* Fe16InGa [C2/m]: HSE06 (remark: doubtful: it includes the strain energy of another functional's geometry) energy of mixing from Fe8Ga and Fe8In in the I4/mmm structure 9.380 meV/atom